HSE06 run on AlB2-type magnesium diboride, substitutional bismuth impurity at the magnesium site, 1-in-8 replacement finished: electronic density of states near the Fermi level (within about 0.4 eV) = 0.172 states/eV per atom